At the HSE06 hybrid DFT level, a (101) slab of Mo<sub>2</sub>ZnO<sub>7</sub> in P2<sub>1</sub> (top layer O, then O and Mo, from the bulk band edges) shows an ionization energy of 9.92 eV.
At the r²SCAN with HSE06 band edges level, Ga on the Hg site in Ga<sub>4</sub>HgP<sub>4</sub>Se in R3m (at the defect's most favorable μ limit) shows a formation energy in the +1 charge state with the Fermi level at the valence band maximum of -0.54 eV, a formation energy in the 0 charge state with the Fermi level at the valence band maximum of 1.09 eV and a formation energy in the -1 charge state with the Fermi level at the valence band maximum of 2.72 eV.
According to r²SCAN+rVV10 with HSE06 band edges, interstitial H in Ba3Sb2S7 in C2/c (in the growth that favours it most) has a formation energy in the +1 charge state with the Fermi level at the valence band maximum of 0.06 eV and a formation energy in the -1 charge state with the Fermi level at the valence band maximum of 2.53 eV.
At the r²SCAN+rVV10 with HSE06 band edges level, Mg vacancy in Ca5MgTe6 in C2/m (in the growth that favours it most) shows a formation energy with the Fermi level at midgap of 0.27 eV.
At the r²SCAN with HSE06 band edges level, an O-on-P substitution in Sn<sub>2</sub>BeMgP<sub>4</sub> in I-4 shows a zero-phonon transition energy for electron capture by the q = 0 defect of 1.00 eV, a lattice reorganization energy λ (e⁻ capture, initial q = 0) of 0.48 eV, a ⟨ħω⟩ (e⁻ capture, initial q = 0) of 28 meV, a lower-bound estimate of the Huang–Rhys parameter S for electron trapping in charge state 0 of 16.8, a classical electron capture barrier for charge state 0 of 0.14 eV and a luminescence peak if a centre of charge 0 captures an electron radiatively of 0.52 eV.
According to r2SCAN meta-GGA, a neutral vacant C site in RuSc<sub>3</sub>C<sub>4</sub> in Immm (C-rich chemical potentials) has an energy of formation with atoms fixed at their unrelaxed positions of 1.94 eV and a total moment difference (final − initial) of 0.0 Bohr magnetons.
According to r²SCAN+rVV10 with HSE06 band edges, a N-on-Se substitution in AuLaBaTeSe<sub>2</sub> in Cmcm (remark: further charges may be stable) has a N<sub>unpaired</sub> (q = 0) of 1 and a N<sub>unpaired</sub> (q = -1) of 0.00.
At the HSE06 hybrid DFT level, a pair made of interstitial Ga and a Fe-on-Ga substitution in hexagonal GaN (remark: Fe_Ga–Ga_i(+2) has rearranged away from the named sites) shows a net spin moment at charge +2 of 4 Bohr magnetons.
At the r2SCAN meta-GGA level, Pt and Y on each other's sites in YPtP in P-6m2 (charge: 0) shows a site-exchange energy for two neighboring atoms of 6.50 eV.
At the r²SCAN with HSE06 band edges level, a Se-on-Sb substitution in half-Heusler CoHfSb (at the defect's most favorable μ limit) (remark: further charges may be stable) shows a formation energy in the +1 charge state with the Fermi level at the valence band maximum of 0.35 eV and a formation energy in the 0 charge state with the Fermi level at the valence band maximum of 1.79 eV.
According to HSE06 hybrid DFT, a F-on-O substitution in C<sub>4</sub>H<sub>8</sub>Li<sub>2</sub>O<sub>8</sub> in P-1 (Wyck. 2i, x/a = 0.34, y/b = 0.23, z/c = 0.47) has a (+1/−1) CTL above the VBM of 4.16 eV and a (+1/−1) CTL below the CBM of 2.29 eV.
According to r²SCAN with HSE06 band edges, Ca vacancy in CaPt3O6 in Cmmm (in the growth that favours it most) (remark: further charges may be stable) has a formation energy with the Fermi level at midgap of 1.53 eV.
At the r²SCAN with HSE06 band edges level, a F-on-S substitution in AlAg<sub>2</sub>BS<sub>4</sub> in I-4 (at the defect's most favorable μ limit) shows a formation energy in the +1 charge state with the Fermi level at the valence band maximum of 0.17 eV, a formation energy in the -1 charge state with the Fermi level at the valence band maximum of 4.59 eV, a formation energy in the -2 charge state with the Fermi level at the valence band maximum of 7.78 eV and a formation energy in the -3 charge state with the Fermi level at the valence band maximum of 10.90 eV.
At the r²SCAN+rVV10 level, the (0001) facet of FeTm6Sb2 in P-62m (top layer Tm3Sb2, then Tm3Fe and, on the other side, top layer Tm3Fe, then Tm3Sb2) shows an avg. surface energy γ<sub>s</sub> of 1.40 J m-2 and an average tensile surface stress (τ<sub>11</sub> + τ<sub>22</sub>)/2 of 1.2 N/m.
According to HSE06 hybrid DFT, a pair made of a Sr-on-Hf substitution and a C-on-O substitution in monoclinic HfO<sub>2</sub> has a (−1/−2) CTL above the VBM of 3.64 eV, a (−1/−2) CTL below the CBM of 2.05 eV, a (−2/−3) CTL above the VBM of 3.98 eV, a (−2/−3) CTL below the CBM of 1.71 eV, a (−3/−4) CTL above the VBM of 4.22 eV and a (−3/−4) CTL below the CBM of 1.47 eV.
At the HSE06 hybrid DFT level, Al on Be's site in chalcopyrite BeSiAs2 in I-42d shows a (+1/0) CTL above the VBM of 1.62 eV and a (+1/0) CTL below the CBM of 0.04 eV.
At the r²SCAN with HSE06 band edges level, a vacant Sr site in V<sub>2</sub>SnSrO<sub>8</sub> in C2/c (remark: further charges may be stable) shows a (+2/0) CTL above the VBM of 0.87 eV, a (+2/0) CTL below the CBM of 3.98 eV, a (0/−1) CTL above the VBM of 1.44 eV, a (0/−1) CTL below the CBM of 3.42 eV, a (−1/−2) CTL above the VBM of 1.63 eV and a (−1/−2) CTL below the CBM of 3.23 eV.
At the r2SCAN meta-GGA level, the (100) surface of URhGa5 in P4/mmm (ending in 3 Ga over URhGa2) shows a work function φ of 4.61 eV.
At the r²SCAN+U level, a (01-12) slab of Ni<sub>4</sub>CaO<sub>8</sub> in R-3m (top layer 2 O, then CaNi<sub>2</sub>, from the bulk band edges) shows an electron affinity of 4.56 eV.
According to DD-RSH-CAM, a vacant O site in PdCa<sub>2</sub>O<sub>4</sub> in Pbam (Wyckoff position 4g (0.21, 0.05, 0)) (remark: further charges may be stable) has a (+1/0) CTL above the VBM of 1.51 eV, a (+1/0) CTL below the CBM of 2.00 eV, a (0/−1) CTL above the VBM of 1.73 eV, a (0/−1) CTL below the CBM of 1.78 eV, a (−1/−2) CTL above the VBM of 2.71 eV and a (−1/−2) CTL below the CBM of 0.81 eV.
At the r²SCAN with HSE06 band edges level, As on Y's site in cubic Y2O3 in Ia-3 (site 8a at 0 0 0) shows a PL band width W(300 K) for hole capture by the -2 state of 0.63 eV.
According to r2SCAN meta-GGA, the (001) surface of Sr2CoZnN in P4/mmm (ending in half a plane of CoZn over Sr2N) has a shift of the outer Co atoms toward the vacuum, relative to the slab midplane of -0.14 Å and a shift of the outer Zn atoms toward the vacuum, relative to the slab midplane of 0.40 Å.
According to r²SCAN with HSE06 band edges, Sb on Se's site in Ba2B4Se13 in P21/c (site 4e at 0.04 0.15 0.84, in the growth that favours it most) has a formation energy with the Fermi level at midgap of 1.52 eV.
According to HSE06 hybrid DFT, a (10-11) slab of RuCaBa<sub>3</sub>O<sub>6</sub> in R-3c (top layer Ba, then O, from the bulk band edges) has an ionization energy of 3.26 eV.